DFT results

At the DFT (LDA) level, a 2D form of GeAs2S2Te2 shows an average nearest-neighbor distance ⟨dNN⟩ of 2.631 Å, a vertical height h between the lowest and highest atoms of 9.610 Å, a lattice parameter along the a axis of 3.818 Å and a mean As-site bond distance (CN = 3) of 2.538 Å.

According to DFT-PBE, Mn2Co3Ni3 (space group P-4m2) (+2% uniaxial strain along [001], other dimensions held) has an average nearest-neighbor distance ⟨dNN⟩ of 2.509 Å, a shortest Ni–neighbor distance in the first coordination shell of 2.517 Å and a maximum first-shell bond length around nickel of 2.540 Å.

According to DFT-PBEsol, ordered Ti0.5Zr0.5O2 (space group R-3m) (keeping the HfZrO4 lattice) has an average nearest-neighbor distance ⟨dNN⟩ of 2.148 Å and a mean Ti-site bond distance (CN = 8) of 2.151 Å.

At the DFT-PBEsol level, ordered In0.5Ga1.5O3 (space group R3) (under biaxial strain of +2% in the (0001) plane, other dimensions fixed) shows an average nearest-neighbor distance ⟨dNN⟩ of 1.982 Å, a shortest Ga–neighbor distance in the first coordination shell of 1.954 Å and a maximum first-shell bond length around gallium of 2.138 Å.

At the DFT-PBEsol level, NiSi (nickel monosilicide) (space group Pmmn) (uniaxial [010] strain of +1.5%, laterally clamped) shows an average nearest-neighbor distance ⟨dNN⟩ of 2.333 Å, a shortest Si–neighbor distance in the first coordination shell of 2.333 Å and a maximum first-shell bond length around silicon of 2.384 Å.

At the DFT-PBEsol level, shandite-type Ni3Sn2S2 (space group R-3m) (under biaxial strain of +3% in the (11-20) plane, other dimensions fixed) shows an average nearest-neighbor distance ⟨dNN⟩ of 2.331 Å, a shortest S–neighbor distance in the first coordination shell of 2.173 Å and a maximum first-shell bond length around sulfur of 2.179 Å.

At the DFT-PBE level, Sc3Ta3Cd2 (space group P-4m2) (under biaxial strain of +2% in the (100) plane, other dimensions fixed) shows an average nearest-neighbor distance ⟨dNN⟩ of 3.009 Å, a shortest Ta–neighbor distance in the first coordination shell of 2.950 Å and a maximum first-shell bond length around tantalum of 3.238 Å.

According to DFT-PBE, a sheet of WSe2 (+2% biaxial strain in its plane) has an average nearest-neighbor distance ⟨dNN⟩ of 2.562 Å, a vertical height h between the lowest and highest atoms of 3.313 Å, a shortest Se–neighbor distance in the first coordination shell of 2.562 Å and a maximum first-shell bond length around selenium of 2.562 Å.

According to DFT-PBEsol, AlB2-type erbium disilicide (uniaxial [0001] strain of +2%, laterally clamped) has an average nearest-neighbor distance ⟨dNN⟩ of 2.558 Å, a shortest Si–neighbor distance in the first coordination shell of 2.324 Å and a maximum first-shell bond length around silicon of 2.324 Å.

According to DFT-PBE, Ge3C (space group P3m1) (+1.6% biaxial strain in the (0001) plane, other dimensions held) has an average nearest-neighbor distance ⟨dNN⟩ of 2.163 Å, a shortest Ge–neighbor distance in the first coordination shell of 2.027 Å and a maximum first-shell bond length around germanium of 2.500 Å.

At the DFT-r2SCAN level, RbAu5 (space group P6/mmm) (keeping the KAu5 lattice) shows an average nearest-neighbor distance ⟨dNN⟩ of 2.883 Å and a mean Rb-site bond distance (CN = 18) of 3.537 Å.

At the PBE+D3(BJ) level, SeS2 (selenium disulphide) (space group C2) (under biaxial strain of +2% in the (010) plane, other dimensions fixed) shows an average nearest-neighbor distance ⟨dNN⟩ of 2.150 Å, a shortest Se–neighbor distance in the first coordination shell of 2.281 Å and a maximum first-shell bond length around selenium of 2.420 Å.

According to DFT-PBE, rock-salt HfN (space group Fm-3m) (-3% uniaxial strain along [001], other dimensions held) has an average nearest-neighbor distance ⟨dNN⟩ of 2.199 Å, a shortest Hf–neighbor distance in the first coordination shell of 2.199 Å and a maximum first-shell bond length around hafnium of 2.267 Å.

According to DFT-PBEsol, rutile titanium(IV) oxide (under biaxial strain of +2.4% in the (001) plane, other dimensions fixed) has an average nearest-neighbor distance ⟨dNN⟩ of 1.955 Å, a shortest Ti–neighbor distance in the first coordination shell of 1.955 Å and a maximum first-shell bond length around titanium of 2.039 Å.

At the DFT-r2SCAN level, Al6P5As (space group Cm) (keeping the Ga6P5As lattice) shows an average nearest-neighbor distance ⟨dNN⟩ of 2.367 Å and a mean Al-site bond distance (CN = 4) of 2.377 Å.

At the DFT-r2SCAN level, B4N3P (space group Cm) (+2.4% [010]/[100] shear strain) shows an average nearest-neighbor distance ⟨dNN⟩ of 1.625 Å, a shortest B–neighbor distance in the first coordination shell of 1.580 Å and a maximum first-shell bond length around boron of 1.796 Å.

According to DFT (LDA), In2AlPAs2 (space group Cm) (+1.6% uniaxial strain along [010], other dimensions held) has an average nearest-neighbor distance ⟨dNN⟩ of 2.449 Å, a shortest Al–neighbor distance in the first coordination shell of 2.351 Å and a maximum first-shell bond length around aluminum of 2.478 Å.

According to DFT-r2SCAN, ordered Al0.75In0.25As (space group P-43m) (keeping the InGa3As4 lattice) has an average nearest-neighbor distance ⟨dNN⟩ of 2.487 Å and a mean Al-site bond distance (CN = 4) of 2.469 Å.

At the DFT-PBEsol level, CoAgSn2 (space group Pmn2_1) (keeping the CoAgGe2 lattice) shows an average nearest-neighbor distance ⟨dNN⟩ of 2.450 Å and a mean Sn-site bond distance (CN = 8) of 2.640 Å.

At the DFT-PBEsol level, Cs3BrI2 (space group I4/mmm) (under biaxial strain of -2.25% in the (001) plane, other dimensions fixed) shows an average nearest-neighbor distance ⟨dNN⟩ of 3.649 Å, a shortest Br–neighbor distance in the first coordination shell of 3.619 Å and a maximum first-shell bond length around bromine of 3.676 Å.

At the DFT-PBEsol level, a 2D form of MnBi2Se4 shows an average nearest-neighbor distance ⟨dNN⟩ of 2.767 Å, a vertical height h between the lowest and highest atoms of 10.02 Å, a lattice parameter along the a axis of 4.021 Å and a mean Se-site bond distance (CN = 3) of 2.759 Å.

According to DFT-PBE, Cu4CoNiSn2 (space group Amm2) (uniaxial [001] strain of +2.4%, laterally clamped) has an average nearest-neighbor distance ⟨dNN⟩ of 2.589 Å, a shortest Cu–neighbor distance in the first coordination shell of 2.529 Å and a maximum first-shell bond length around copper of 2.951 Å.

According to DFT-r2SCAN, a 2D form of ordered InTe0.5Se0.5 (-1% equibiaxial in-plane strain) has an average nearest-neighbor distance ⟨dNN⟩ of 2.729 Å, a vertical height h between the lowest and highest atoms of 3.873 Å, a shortest Te–neighbor distance in the first coordination shell of 2.832 Å and a maximum first-shell bond length around tellurium of 2.908 Å.

At the DFT-PBE level, a 2D form of ordered Zn0.5Mg0.5O shows an average nearest-neighbor distance ⟨dNN⟩ of 2.092 Å, a vertical height h between the lowest and highest atoms of 6.566 Å, a lattice parameter along the a axis of 2.958 Å and a mean Zn-site bond distance (CN = 4) of 2.092 Å.